At the DFT-HSE06 level, Ba₁₂CuRu₃O₂₈ in P1 shows a calculated least direct gap of 0.44 eV. According to DFT-HSE06, TbO(NO₃) in Aem2 (remark: 4f levels left out) has a calculated least direct gap of 4.87 eV and a calculated band gap with spin-orbit coupling of 4.67 eV. According to DFT-HSE06, Ga₂Se₅ in C2/m has a calculated least direct gap of 2.25 eV and a calculated band gap with spin-orbit coupling of 1.83 eV. According to DFT-HSE06, TiSn₂O₆ in P4₂/mnm has a calculated least direct gap of 3.54 eV and a calculated band gap with spin-orbit coupling of 3.54 eV. At the DFT-HSE06 level, PbZnSiO₄ in Pna2₁ shows a calculated least direct gap of 4.64 eV. At the DFT-HSE06 level, chalcopyrite zinc silicon diphosphide shows a calculated least direct gap of 2.00 eV, a density of 3.38 g/cm³ and an energy above competing phases of -146 meV/atom. In the lab, it shows a smallest direct gap of 2.96 eV (300 K, electroreflectance) and a density of 3.39 g/cm³ (X-ray). At the DFT-HSE06 level, barium disilicate (BaSi₂O₅) in Cmce shows a calculated least direct gap of 5.90 eV. At the DFT-HSE06 level, SnGe₄Te₄Se in R3m shows a calculated least direct gap of 0.75 eV and a calculated band gap with spin-orbit coupling of 0.67 eV. At the DFT-HSE06 level, silver metagermanate (Ag₂GeO₃) in P2₁2₁2₁ shows a calculated least direct gap of 1.33 eV. According to DFT-r2SCAN, MgGa₂SnN₄ in I-42m has a calculated least direct gap of 1.64 eV. According to DFT-HSE06, M-type gadolinium orthotantalate in C2/c has a calculated least direct gap of 5.91 eV, a density of 8.81 g/cm³ and an energy above competing phases of 7 meV/atom. According to DFT-HSE06, RbPO₂NH in R-3 has a calculated least direct gap of 6.96 eV. At the DFT (LDA) level, HgZn3Se4 in P-43m shows a calculated least direct gap of 0.56 eV. At the DFT-HSE06 level, Cu₂MoO₄ in C2/c shows a calculated least direct gap of 2.38 eV and a calculated band gap with spin-orbit coupling of 2.33 eV. According to DFT-HSE06, K2UO4 in I4/mmm has a calculated least direct gap of 4.14 eV, a calculated band gap with spin-orbit coupling of 3.28 eV, a density of 5.08 g/cm³ and an energy above competing phases of -61 meV/atom. At the DFT-HSE06 level, ordered Mg₀.₅Hg₀.₅Se in Pmn2₁ shows a calculated least direct gap of 1.32 eV, a calculated band gap with spin-orbit coupling of 1.25 eV, a density of 5.71 g/cm³ and an energy above competing phases of 10 meV/atom.